Computed values

With DFT-r2SCAN, we obtain for an O atom (neighbours In at 2.12 Å (which has 5 O), In at 2.24 Å (6 O), In at 2.26 Å (5 O), In at 2.30 Å (6 O); 6.18 Å from the defect) at an O vacancy holding one H (charge 0; as H on metal; the missing O was bonded to 2 In and 2 Zn; nearest metals In at 2.0 Å, Zn at 2.1 Å, In at 2.2 Å, Zn at 2.3 Å and Zn at 3.0 Å) in amorphous In-Zn oxide (In:Zn = 1:1) (remark: a learned potential made the glass; it may ionize in a larger cell; this form is never the stable one in HSE06) a s contribution to the local spin moment in the PAW sphere of 0.006 electrons and an atomic p spin population (PAW sphere) of 0.059 electrons.
With LAK on r2SCAN geometries, we obtain for an O atom (neighbours Ga at 1.82 Å (which has 4 O), Zn at 1.90 Å (4 O), In at 2.15 Å (5 O); 2.56 Å from the defect) at interstitial H (charge 0; as H on metal; nearest metals Zn at 1.8 Å, In at 2.7 Å, In at 3.0 Å, Zn at 3.4 Å and Zn at 3.5 Å) in amorphous InGaZnO4 of low density (5.24 g/cm³) (remark: a learned potential made the glass; this form is never the stable one in HSE06) a s contribution to the local spin moment in the PAW sphere of 0.005 electrons and an atomic p spin population (PAW sphere) of 0.090 electrons.
Calculations on a Ga atom (neighbours O at 1.81, 1.84 and 1.86 Å; nearest metal Zn at 2.88 Å; 1.84 Å from the defect) with the most spin in its sphere at an O vacancy (charge +1; the missing O was bonded to 1 Ga and 3 Zn; nearest metals Ga at 1.8 Å, Zn at 1.9 Å, Zn at 2.4 Å, Zn at 2.4 Å and Zn at 3.3 Å) in a-InGaZnO (In:Ga:Zn = 2:1:3) with LAK on r2SCAN geometries (remark: a learned potential made the glass; it may ionize in a larger cell; this form is never the stable one in HSE06) yield a s contribution to the local spin moment in the PAW sphere of 0.049 electrons, an atomic p spin population (PAW sphere) of 0.072 electrons and a spin-up minus spin-down d occupation in the atom's PAW sphere of 0.012 electrons.
Calculations on an In atom (neighbours O at 2.09, 2.11, 2.13 and 2.36 Å; nearest metal Ga at 3.09 Å; 1.88 Å from the defect) at an O vacancy (charge +1; the missing O was bonded to 1 In and 2 Ga; nearest metals Ga at 1.8 Å, In at 1.9 Å, Ga at 2.8 Å, Ga at 3.2 Å and Ga at 3.6 Å) in amorphous In-Ga-Zn oxide (In:Ga:Zn = 2:3:1) with DFT-r2SCAN (remark: a learned potential made the glass; this form is never the stable one in HSE06) yield a s contribution to the local spin moment in the PAW sphere of 0.065 electrons, an atomic p spin population (PAW sphere) of 0.058 electrons and a spin-up minus spin-down d occupation in the atom's PAW sphere of 0.007 electrons.
With DFT-r2SCAN, we obtain for a Ga atom (neighbours O at 1.83, 1.85 and 1.94 Å; nearest metal Ga at 3.06 Å; 1.91 Å from the defect) with the most spin in its sphere at an O vacancy (charge +1; the missing O was bonded to 3 Ga; nearest metals Ga at 1.9 Å, Ga at 2.2 Å, Ga at 2.6 Å, Ga at 2.7 Å and Ga at 2.9 Å) in Ga₂O₃ in the amorphous phase (remark: a learned potential made the glass; this form is never the stable one in HSE06) a s contribution to the local spin moment in the PAW sphere of 0.149 electrons, an atomic p spin population (PAW sphere) of 0.111 electrons and a spin-up minus spin-down d occupation in the atom's PAW sphere of 0.002 electrons.
Calculations on an O atom (neighbours In at 2.03 Å (which has 4 O), In at 2.15 Å (5 O), In at 2.26 Å (6 O); 2.08 Å from the defect) at an O vacancy holding one H (charge 0; as H on metal; the missing O was bonded to 3 In and 1 Zn; nearest metals Zn at 2.1 Å, In at 2.1 Å, In at 2.2 Å, In at 2.4 Å and In at 3.4 Å) in a-In-Zn-O (cation ratio In:Zn = 5:1) with LAK on r2SCAN geometries (remark: a learned potential made the glass; it may ionize in a larger cell; this form is never the stable one in HSE06) yield a s contribution to the local spin moment in the PAW sphere of 0.005 electrons and an atomic p spin population (PAW sphere) of 0.076 electrons.
With LAK on r2SCAN geometries, we obtain for a Ga atom (neighbours O at 1.86, 1.87 and 1.94 Å; H at 2.19 Å; nearest metal Zn at 2.72 Å; 1.88 Å from the defect) with the most spin in its sphere at an O vacancy holding one H (charge 0; as H on metal; the missing O was bonded to 2 In and 1 Ga; nearest metals Zn at 1.7 Å, Ga at 1.9 Å, In at 2.4 Å, In at 2.5 Å and In at 3.8 Å) in a-InGaZnO (In:Ga:Zn = 1:2:1) (remark: a learned potential made the glass; it may ionize in a larger cell; this form is never the stable one in HSE06) a s contribution to the local spin moment in the PAW sphere of 0.136 electrons, an atomic p spin population (PAW sphere) of 0.095 electrons and a spin-up minus spin-down d occupation in the atom's PAW sphere of 0.002 electrons.
Calculations on an H atom (neighbours Ga at 1.57 Å (which has 3 O), Zn at 1.96 Å (3 O); nearest O at 2.47 and 2.67 Å; H at 2.12 Å) at an O vacancy holding two H (charge +1; as two H on metals; the missing O was bonded to 2 Ga and 2 Zn; nearest metals Ga at 2.0 Å, Zn at 2.0 Å, Zn at 2.3 Å, Ga at 2.4 Å and Ga at 3.3 Å) in a-Ga-Zn-O (cation ratio Ga:Zn = 5:1) with LAK on r2SCAN geometries (remark: a learned potential made the glass; this form is never the stable one in HSE06) yield a s contribution to the local spin moment in the PAW sphere of 0.018 electrons.
With DFT-r2SCAN, we obtain for a Zn atom (neighbours O at 1.96, 2.00, 2.12 and 2.16 Å; H at 1.72 Å; nearest metal Zn at 3.16 Å; 1.72 Å from the defect) at interstitial H (charge 0; as H on metal; nearest metals Zn at 1.7 Å, Zn at 1.7 Å, Ga at 2.5 Å, Zn at 2.9 Å and In at 3.4 Å) in amorphous In-Ga-Zn oxide (In:Ga:Zn = 1:3:6) (remark: a learned potential made the glass; the structure isn't a minimum in HSE06; this form is never the stable one in HSE06) a s contribution to the local spin moment in the PAW sphere of -0.002 electrons, an atomic p spin population (PAW sphere) of 0.019 electrons and a spin-up minus spin-down d occupation in the atom's PAW sphere of 0.050 electrons.
With LAK on r2SCAN geometries, we obtain for an H atom (neighbours Zn at 1.73 Å (which has 4 O), In at 1.87 Å (5 O); nearest O at 2.36 and 2.39 Å) at interstitial H (charge 0; as H on metal; nearest metals Zn at 1.7 Å, In at 1.9 Å, In at 2.8 Å, Zn at 2.9 Å and Zn at 3.0 Å) in a-InGaZnO (In:Ga:Zn = 3:1:2) (remark: a learned potential made the glass; the structure isn't a minimum in HSE06; this form is never the stable one in HSE06) a s contribution to the local spin moment in the PAW sphere of 0.089 electrons.
With LAK on r2SCAN geometries, we obtain for an In atom (neighbours O at 2.12, 2.14, 2.22, 2.26, 2.29 and 2.40 Å; nearest metal In at 3.08 Å; 4.91 Å from the defect) at an O vacancy (charge +1; the missing O was bonded to 1 In and 2 Ga; nearest metals Ga at 1.7 Å, Ga at 1.8 Å, In at 2.5 Å, In at 3.5 Å and In at 3.8 Å) in a-In-Ga-O (cation ratio In:Ga = 1:1) (remark: a learned potential made the glass; this form is never the stable one in HSE06) a s contribution to the local spin moment in the PAW sphere of 0.005 electrons, an atomic p spin population (PAW sphere) of 0.002 electrons and a spin-up minus spin-down d occupation in the atom's PAW sphere of 0.000 electrons.
Calculations on a Zn atom (neighbours O at 1.87, 1.93 and 1.94 Å; nearest metal Ga at 2.79 Å; 1.6 Å from the defect) at an O vacancy (charge +1; the missing O was bonded to 1 Ga and 2 Zn; nearest metals Zn at 1.6 Å, Ga at 1.8 Å, Zn at 2.4 Å, Ga at 3.2 Å and Zn at 3.4 Å) in a-Ga-Zn-O (cation ratio Ga:Zn = 1:2) with DFT-r2SCAN (remark: a learned potential made the glass; this form is never the stable one in HSE06) yield a s contribution to the local spin moment in the PAW sphere of 0.022 electrons, an atomic p spin population (PAW sphere) of 0.045 electrons and a spin-up minus spin-down d occupation in the atom's PAW sphere of 0.020 electrons.
Calculations on an O atom (neighbours Ga at 1.84 Å (which has 3 O), Zn at 2.01 Å (4 O), In at 2.23 Å (5 O), Ga at 2.31 Å (5 O); 2.82 Å from the defect) at an O vacancy (charge +1; the missing O was bonded to 2 Ga and 1 Zn; nearest metals Ga at 1.6 Å, Ga at 1.9 Å, Zn at 2.1 Å, Zn at 3.0 Å and In at 3.2 Å) in a-InGaZnO (In:Ga:Zn = 2:1:2) with LAK on r2SCAN geometries (remark: a learned potential made the glass; this form is never the stable one in HSE06) yield a s contribution to the local spin moment in the PAW sphere of 0.005 electrons and an atomic p spin population (PAW sphere) of 0.054 electrons.
With HSE06 on r2SCAN geometries, we obtain for an O atom (neighbours Ga at 1.86 Å (which has 3 O), Ga at 1.92 Å (4 O), In at 2.19 Å (5 O); H at 2.24 Å; 1.88 Å from the defect) at an O vacancy holding one H (charge 0; as H on metal; the missing O was bonded to 3 Ga; nearest metals Ga at 1.9 Å, Ga at 1.9 Å, Ga at 2.5 Å, Ga at 3.3 Å and Ga at 3.3 Å) in a-InGaZnO (In:Ga:Zn = 1:3:2) (remark: a learned potential made the glass; this form is never the stable one in HSE06) a s contribution to the local spin moment in the PAW sphere of 0.009 electrons and an atomic p spin population (PAW sphere) of 0.054 electrons.
Calculations on an O atom (neighbours Ga at 1.82 Å (which has 3 O), Ga at 1.90 Å (4 O), Ga at 1.96 Å (5 O); 2.89 Å from the defect) at an O vacancy (charge +1; the missing O was bonded to 2 Ga and 1 Zn; nearest metals Ga at 1.9 Å, Zn at 2.0 Å, Ga at 2.2 Å, Ga at 3.2 Å and Ga at 3.5 Å) in a-Ga-Zn-O (cation ratio Ga:Zn = 2:1) with DFT-r2SCAN (remark: a learned potential made the glass; this form is never the stable one in HSE06) yield a s contribution to the local spin moment in the PAW sphere of 0.008 electrons and an atomic p spin population (PAW sphere) of 0.073 electrons.
Calculations on an O atom (neighbours Ga at 1.82 Å (which has 3 O), Zn at 1.96 Å (4 O), In at 2.02 Å (4 O); 2.8 Å from the defect) at an O vacancy holding one H (charge 0; as H on metal; the missing O was bonded to 2 Ga and 1 Zn; nearest metals Ga at 1.9 Å, Zn at 2.5 Å, Ga at 2.7 Å, Zn at 3.1 Å and Zn at 3.2 Å) in amorphous In-Ga-Zn oxide (In:Ga:Zn = 1:1:2) with DFT-r2SCAN (remark: a learned potential made the glass; this form is never the stable one in HSE06) yield a s contribution to the local spin moment in the PAW sphere of 0.005 electrons and an atomic p spin population (PAW sphere) of 0.049 electrons.
With DFT-r2SCAN, we obtain for an In atom (neighbours O at 2.09, 2.12, 2.19, 2.24 and 2.33 Å; H at 2.07 Å; nearest metal Zn at 3.05 Å; 2.07 Å from the defect) at interstitial H (charge 0; as H on metal; nearest metals Zn at 1.7 Å, In at 2.1 Å, Zn at 2.6 Å, In at 2.8 Å and In at 3.0 Å) in amorphous In-Ga-Zn oxide (In:Ga:Zn = 2:1:1) (remark: a learned potential made the glass; the structure isn't a minimum in HSE06; this form is never the stable one in HSE06) a s contribution to the local spin moment in the PAW sphere of -0.004 electrons, an atomic p spin population (PAW sphere) of 0.002 electrons and a spin-up minus spin-down d occupation in the atom's PAW sphere of 0.008 electrons.
With HSE06 on r2SCAN geometries, we obtain for an In atom (neighbours O at 2.11, 2.14, 2.16, 2.20, 2.26 and 2.28 Å; nearest metal Zn at 2.90 Å; 5.02 Å from the defect) at an O vacancy (charge +1; the missing O was bonded to 1 In, 1 Ga and 1 Zn; nearest metals Zn at 1.7 Å, Ga at 1.9 Å, In at 2.7 Å, Zn at 3.3 Å and Zn at 3.3 Å) in a-InGaZnO (In:Ga:Zn = 5:1:6) (remark: a learned potential made the glass; it may ionize in a larger cell; this form is never the stable one in HSE06) a s contribution to the local spin moment in the PAW sphere of 0.003 electrons, an atomic p spin population (PAW sphere) of 0.003 electrons and a spin-up minus spin-down d occupation in the atom's PAW sphere of 0.001 electrons.
Calculations on a Ga atom (neighbours O at 1.84, 1.85 and 1.87 Å; nearest metal Ga at 2.75 Å; 1.77 Å from the defect) with the most spin in its sphere at an O vacancy (charge +1; the missing O was bonded to 2 In and 2 Ga; nearest metals Ga at 1.8 Å, In at 2.1 Å, In at 2.2 Å, Ga at 2.5 Å and Ga at 3.8 Å) in a-In-Ga-O (cation ratio In:Ga = 1:2) with LAK on r2SCAN geometries (remark: a learned potential made the glass; this form is never the stable one in HSE06) yield a s contribution to the local spin moment in the PAW sphere of 0.079 electrons, an atomic p spin population (PAW sphere) of 0.091 electrons and a spin-up minus spin-down d occupation in the atom's PAW sphere of 0.012 electrons.
Calculations on a Zn atom (neighbours O at 1.92, 1.96, 1.99 and 2.02 Å; nearest metal Ga at 3.07 Å; 2.33 Å from the defect) at an O vacancy (charge +1; the missing O was bonded to 1 In, 1 Ga and 1 Zn; nearest metals Ga at 1.9 Å, Zn at 2.3 Å, In at 2.6 Å, Zn at 3.0 Å and In at 3.5 Å) in a-InGaZnO (In:Ga:Zn = 4:2:3) with HSE06 on r2SCAN geometries (remark: a learned potential made the glass; it may ionize in a larger cell; this form is never the stable one in HSE06) yield a s contribution to the local spin moment in the PAW sphere of 0.000 electrons, an atomic p spin population (PAW sphere) of 0.004 electrons and a spin-up minus spin-down d occupation in the atom's PAW sphere of 0.008 electrons.
Calculations on a Ga atom (neighbours O at 1.80, 1.83, 1.84 and 1.89 Å; nearest metal Zn at 2.69 Å; 7.51 Å from the defect) at an O vacancy holding one H (charge 0; as H on metal; the missing O was bonded to 1 Ga and 3 Zn; nearest metals Ga at 1.7 Å, Zn at 2.2 Å, Zn at 2.3 Å, Zn at 2.7 Å and Zn at 3.3 Å) in a-Ga-Zn-O (cation ratio Ga:Zn = 1:5) with DFT-r2SCAN (remark: a learned potential made the glass; it may ionize in a larger cell; this form is never the stable one in HSE06) yield a s contribution to the local spin moment in the PAW sphere of 0.003 electrons, an atomic p spin population (PAW sphere) of 0.003 electrons and a spin-up minus spin-down d occupation in the atom's PAW sphere of 0.000 electrons.
Calculations on an In atom (neighbours O at 2.04, 2.08, 2.16 and 2.51 Å; nearest metal In at 3.10 Å; 1.86 Å from the defect) with the most spin in its sphere at an O vacancy (charge +1; the missing O was bonded to 3 In and 1 Ga; nearest metals In at 1.9 Å, In at 2.1 Å, Ga at 2.2 Å, In at 2.7 Å and Ga at 3.3 Å) in a-In-Ga-O (cation ratio In:Ga = 2:1) with HSE06 on r2SCAN geometries (remark: a learned potential made the glass; this form is never the stable one in HSE06) yield a s contribution to the local spin moment in the PAW sphere of 0.129 electrons, an atomic p spin population (PAW sphere) of 0.084 electrons and a spin-up minus spin-down d occupation in the atom's PAW sphere of 0.008 electrons.
Calculations on an In atom (neighbours O at 2.06, 2.10, 2.15, 2.23 and 2.33 Å; nearest metal In at 2.96 Å; 2.34 Å from the defect) at an O vacancy (charge +1; the missing O was bonded to 2 In and 1 Ga; nearest metals Ga at 2.0 Å, In at 2.3 Å, In at 2.7 Å, Zn at 3.6 Å and Ga at 3.8 Å) in a-InGaZnO (In:Ga:Zn = 10:1:1) with HSE06 on r2SCAN geometries (remark: a learned potential made the glass; this form is never the stable one in HSE06) yield a s contribution to the local spin moment in the PAW sphere of 0.017 electrons, an atomic p spin population (PAW sphere) of 0.019 electrons and a spin-up minus spin-down d occupation in the atom's PAW sphere of 0.006 electrons.
Calculations on a Zn atom (neighbours O at 2.02, 2.02, 2.02 and 2.02 Å; nearest metal Zn at 2.83 Å; 4.18 Å from the defect) at interstitial H (charge 0; as H on metal; nearest metals Zn at 1.8 Å, Zn at 1.9 Å, Zn at 2.9 Å, Zn at 2.9 Å and Ga at 3.2 Å) in a-InGaZnO (In:Ga:Zn = 1:1:4) with LAK on r2SCAN geometries (remark: a learned potential made the glass; this form is never the stable one in HSE06) yield a s contribution to the local spin moment in the PAW sphere of -0.001 electrons, an atomic p spin population (PAW sphere) of -0.001 electrons and a spin-up minus spin-down d occupation in the atom's PAW sphere of 0.003 electrons.
With HSE06 on r2SCAN geometries, we obtain for an In atom (neighbours O at 2.07, 2.13, 2.15, 2.21, 2.27 and 2.43 Å; nearest metal Ga at 2.94 Å; 4.46 Å from the defect) at an O vacancy holding one H (charge 0; as H on metal; the missing O was bonded to 2 In and 1 Ga; nearest metals In at 2.0 Å, In at 2.1 Å, In at 3.4 Å, In at 3.5 Å and In at 3.7 Å) in a-In-Ga-O (cation ratio In:Ga = 3:1) (remark: a learned potential made the glass; this form is never the stable one in HSE06) a s contribution to the local spin moment in the PAW sphere of 0.001 electrons, an atomic p spin population (PAW sphere) of 0.000 electrons and a spin-up minus spin-down d occupation in the atom's PAW sphere of 0.001 electrons.
Calculations on a Zn atom (neighbours O at 1.89, 1.96 and 2.01 Å; nearest metal In at 2.86 Å; 2.28 Å from the defect) at an O vacancy (charge +1; the missing O was bonded to 4 Zn; nearest metals Zn at 1.9 Å, Zn at 2.1 Å, Zn at 2.3 Å, Zn at 2.4 Å and Zn at 3.4 Å) in amorphous In-Zn oxide (In:Zn = 1:3) with HSE06 on r2SCAN geometries (remark: a learned potential made the glass; the structure isn't a minimum in HSE06; it may ionize in a larger cell; this form is never the stable one in HSE06) yield a s contribution to the local spin moment in the PAW sphere of 0.008 electrons, an atomic p spin population (PAW sphere) of 0.012 electrons and a spin-up minus spin-down d occupation in the atom's PAW sphere of 0.006 electrons.